MgGa2SnN4 (Pc) by r2SCAN -> magnetic moment per atom 0.00 μB/atom
monoclinic Ti39S40 (Cm, no. 8) by PBEsol -> magnetic moment per atom 0.00 μB/atom
rhombohedral HgRhO2 (R-3m, no. 166) by PBEsol -> magnetic moment per atom 0.00 μB/atom
monoclinic Ni(N2)(NO3)2 (Pc, no. 7) by r²SCAN+U+rVV10 (remark: the magnetic order is undecided) -> magnetic moment per atom 0.18 μB/atom
orthorhombic Sr2NiO4 (Cmce, no. 64) by r2SCAN -> magnetic moment per atom 0.00 μB/atom
orthorhombic Y3Co (Pnma, no. 62) by r2SCAN -> magnetic moment per atom 0.00 μB/atom
hexagonal Ga3W2Se7 (P-6, no. 174) by vdW-DF-cx -> magnetic moment per atom 0.00 μB/atom
WO3 (P63) by r2SCAN -> magnetic moment per atom 0.00 μB/atom
cubic ordered Ba0.75Sr0.25Te (Pm-3m, no. 221) by HSE06+D3 -> magnetic moment per atom 0.00 μB/atom
Sc3TiTa4C8 (C2/m) by r2SCAN -> magnetic moment per atom 0.00 μB/atom
AlTaO4 (Cmmm) by PBE0 -> magnetic moment per atom 0.00 μB/atom
monoclinic Fe14Pd44BeB (Pm, no. 6) by r2SCAN -> magnetic moment per atom 1.02 μB/atom
monoclinic Na2HfMoO6 (P21/c, no. 14) by r2SCAN -> magnetic moment per atom 0.00 μB/atom
rhombohedral Cu31Zn6Ga14 (R3m, no. 160) by r2SCAN -> magnetic moment per atom 0.00 μB/atom
Mo2Os2Ir5Pt (C2/m) by r2SCAN -> magnetic moment per atom 0.00 μB/atom
monoclinic CsCuSiS3 (C2/m, no. 12) by PBEsol -> magnetic moment per atom 0.00 μB/atom
trigonal Ti30W7N39 (P-31m, no. 162) by r2SCAN -> magnetic moment per atom 0.00 μB/atom
trigonal Li3YGa2O6 (P-31m, no. 162) by r²SCAN+rVV10 -> magnetic moment per atom 0.00 μB/atom
NaSrAlH2F4 (P321) by r²SCAN+rVV10 -> magnetic moment per atom 0.00 μB/atom
triclinic NaHTeOF6 (P1, no. 1) by r²SCAN+rVV10 -> magnetic moment per atom 0.00 μB/atom
rhombohedral CsRbHg (R3m, no. 160) by r2SCAN -> magnetic moment per atom 0.00 μB/atom
cubic Sc2AgZn (Fm-3m, no. 225) by r2SCAN -> magnetic moment per atom 0.00 μB/atom
Mg2Ni2Ta2O9 (P3c1) by r²SCAN+U -> magnetic moment per atom 0.00 μB/atom
HfZr3O (Pm-3m) by r2SCAN -> magnetic moment per atom 0.00 μB/atom